## LaMg6Sn2 (C2/m)
DFT (r2SCAN) results
enthalpy of formation: -0.27 eV atom⁻¹

## Y3Hf5N8 (R-3m)
DFT (r2SCAN) results
enthalpy of formation: -1.96 eV atom⁻¹

## Ce2PdGa7 (P4mm)
DFT (r2SCAN) results
enthalpy of formation: -0.66 eV atom⁻¹

## RhPt2 (Immm), non-spin-polarized
DFT (r2SCAN) results
enthalpy of formation: -0.01 eV atom⁻¹

## Cr12Rh17 (I-43m)
DFT (r2SCAN) results
enthalpy of formation: -0.01 eV atom⁻¹

## Zn24PaV15O64 (Cm)
DFT (r2SCAN) results
enthalpy of formation: -2.17 eV atom⁻¹

## Ho4Pd3AgAs4 (Pm)
DFT (r2SCAN) results
enthalpy of formation: -1.19 eV atom⁻¹

## Dy3Co3Zn (Cmcm)
r2SCAN+rVV10 results
enthalpy of formation: -0.20 eV atom⁻¹

## KZnAs (P6_3/mmc)
DFT (r2SCAN) results
enthalpy of formation: -0.61 eV atom⁻¹

## SrZrGe2O7 (P2_1/c)
r2SCAN+rVV10 results
enthalpy of formation: -2.71 eV atom⁻¹

## SmScO3 (Pnma)
DFT (r2SCAN) results
enthalpy of formation: -3.83 eV atom⁻¹

## SrB2 (strontium diboride) (P6/mmm)
DFT (r2SCAN) results
enthalpy of formation: 0.12 eV atom⁻¹